First-principles data

Task: estimate the SOGGA result for Ca<sub>2</sub>Ge<sub>4</sub>AsP<sub>3</sub> [Pm, no. 6] (+4.5% shear strain between [010] and [001]).
Answer: density of electronic states g(E) within roughly 0.2 eV on either side of the Fermi level 0.094 states/eV per atom

Q: What does PBEsol give for CaZn<sub>2</sub>Si [R-3m, no. 166]?
A: The density of electronic states g(E) within roughly 0.2 eV on either side of the Fermi level is 0.444 states/eV per atom, the Fermi-surface average of v<sub>F</sub> is 6.431 10⁵ m/s, the arithmetic mean of the Voigt and Reuss shear moduli is 27.30 GPa, the isotropic Young's modulus in the Voigt–Reuss–Hill (VRH) scheme is 70.35 GPa, the elastic stiffness c11 is 125.2 GPa and the elastic stiffness c12 is 45.60 GPa.

Task: estimate the r2SCAN+rVV10 result for TaNb<sub>2</sub>Rh<sub>3</sub> [P4/mmm, no. 123].
Answer: density of electronic states g(E) within roughly 0.2 eV on either side of the Fermi level 0.765 states/eV per atom

Task: estimate the PBEsol result for HgHfPd [P4/nmm, no. 129] (on the lattice of MgHfPd).
Answer: density of electronic states g(E) within roughly 0.2 eV on either side of the Fermi level 0.504 states/eV per atom

Q: What does optB88-vdW give for Y<sub>4</sub>AsBiSb<sub>2</sub> [Cmmm, no. 65] (-3.6% biaxial strain in the (001) plane)?
A: The density of electronic states g(E) within roughly 0.2 eV on either side of the Fermi level is 0.155 states/eV per atom, the strain energy is 32.27 meV per atom and the mean in-plane normal stress in the tension-positive convention is -5.184 GPa.

Task: estimate the HSE06 result for Hf<sub>5</sub>Pd [P4/mmm, no. 123].
Answer: density of electronic states g(E) within roughly 0.2 eV on either side of the Fermi level 0.722 states/eV per atom

Q: What does LDA give for NbTa2Mo6 [P-31m]?
A: The density of electronic states g(E) within roughly 0.2 eV on either side of the Fermi level is 0.502 states/eV per atom.

Task: estimate the revTPSS result for Pd<sub>3</sub>Cd [Pm-3m, no. 221].
Answer: density of electronic states g(E) within roughly 0.2 eV on either side of the Fermi level 0.937 states/eV per atom

Task: estimate the r2SCAN result for Ca3CuAl3Si2 [P-62m].
Answer: density of electronic states g(E) within roughly 0.2 eV on either side of the Fermi level 0.214 states/eV per atom

Q: What does AM05 give for BaRuAs [P4/nmm, no. 129] (on the lattice of BaRuP)?
A: The density of electronic states g(E) within roughly 0.2 eV on either side of the Fermi level is 0.763 states/eV per atom.

Q: What does r2SCAN+SOC give for HfNb3C4 [Pm-3m]?
A: The density of electronic states g(E) within roughly 0.2 eV on either side of the Fermi level is 0.307 states/eV per atom.

Task: estimate the PBEsol result for Sn<sub>3</sub>Si<sub>2</sub>C<sub>3</sub> [Fmm2, no. 42] (on the lattice of Ge3Si2C3).
Answer: density of electronic states g(E) within roughly 0.2 eV on either side of the Fermi level 0.110 states/eV per atom

Q: What does HSE06 give for WTiSi<sub>3</sub>C<sub>5</sub> [P3m1, no. 156] (-0.8% uniaxial strain along [11-20]) (remark: doubtful: the cells may differ in a second way, such as a distortion that only some of them made, so their differences needn't come from the stated change)?
A: The density of electronic states g(E) within roughly 0.2 eV on either side of the Fermi level is 0.145 states/eV per atom, the strain energy is -2.111 meV per atom and the longitudinal stress in uniaxial tension (+) or compression (−) is -1.161 GPa.

Q: What does r2SCAN+SOC give for LaTiPt<sub>2</sub>Zn [I-4m2, no. 119]?
A: The density of electronic states g(E) within roughly 0.2 eV on either side of the Fermi level is 0.970 states/eV per atom.

Task: estimate the HSE06 result for Nb<sub>4</sub>TiCN<sub>4</sub> [P-6m2, no. 187].
Answer: density of electronic states g(E) within roughly 0.2 eV on either side of the Fermi level 0.328 states/eV per atom

Q: What does MS0 give for Ga<sub>3</sub>Al<sub>2</sub>P<sub>2</sub>Bi<sub>3</sub> [R3m, no. 160]?
A: The density of electronic states g(E) within roughly 0.2 eV on either side of the Fermi level is 0.051 states/eV per atom.

Task: estimate the r2SCAN result for Ba<sub>3</sub>GeN [Pm-3m, no. 221].
Answer: density of electronic states g(E) within roughly 0.2 eV on either side of the Fermi level 1.399 states/eV per atom, direction-averaged Drude plasma frequency 2.830 eV and orientation-averaged ρλ product 16.22 10⁻¹⁶ Ω m²

Q: What does HISS give for VCrIr<sub>3</sub>Mn<sub>3</sub> [P-6m2, no. 187] (-1% uniaxial strain along [11-20]) (remark: doubtful: the cells may differ in a second way, such as a distortion that only some of them made, so their differences needn't come from the stated change)?
A: The density of electronic states g(E) within roughly 0.2 eV on either side of the Fermi level is 0.378 states/eV per atom, the strain energy is -6.183 meV per atom and the longitudinal stress in uniaxial tension (+) or compression (−) is 0.089 GPa.

Task: estimate the OFR2 result for YNbSn [P4/nmm, no. 129].
Answer: density of electronic states g(E) within roughly 0.2 eV on either side of the Fermi level 1.080 states/eV per atom

Q: What does r2SCAN give for HfCuZn<sub>2</sub> [F-43m, no. 216]?
A: The density of electronic states g(E) within roughly 0.2 eV on either side of the Fermi level is 0.304 states/eV per atom, the Fermi-surface average of v<sub>F</sub> is 7.681 10⁵ m/s, the direction-averaged Drude plasma frequency is 5.747 eV and the orientation-averaged ρλ product is 11.81 10⁻¹⁶ Ω m².

Q: What does MN15-L give for Mn<sub>3</sub>Si [Fm-3m, no. 225] (-1.2% uniaxial strain along [001])?
A: The density of electronic states g(E) within roughly 0.2 eV on either side of the Fermi level is 0.856 states/eV per atom, the Fermi-surface average of v<sub>F</sub> is 3.148 10⁵ m/s, the spin polarisation near the Fermi level is -31.37 % and the maximum local spin moment is 3.006 μB.
Experimentally, unstrained Mn3Si (D0_3, Fm-3m) has an ordered moment of 0.19 μB (for Mn, 4.2 K, B/D sites).

Task: estimate the r2SCAN result for ScSbSe [P4/nmm, no. 129] (+4.5% uniaxial strain along [001], other dimensions held).
Answer: density of electronic states g(E) within roughly 0.2 eV on either side of the Fermi level 0.429 states/eV per atom, strain energy 14.39 meV per atom and longitudinal stress in uniaxial tension (+) or compression (−) 3.957 GPa

Task: estimate the HSE06 result for ordered Sn<sub>0.25</sub>Si<sub>0.75</sub> [Pmma, no. 51] (-3% uniaxial strain along [001]).
Answer: density of electronic states g(E) within roughly 0.2 eV on either side of the Fermi level 0.060 states/eV per atom

Task: estimate the r2SCAN+SOC result for SrAg<sub>4</sub>Sb<sub>2</sub> [R-3m, no. 166] (+3% uniaxial strain along [11-20], other dimensions held).
Answer: density of electronic states g(E) within roughly 0.2 eV on either side of the Fermi level 0.107 states/eV per atom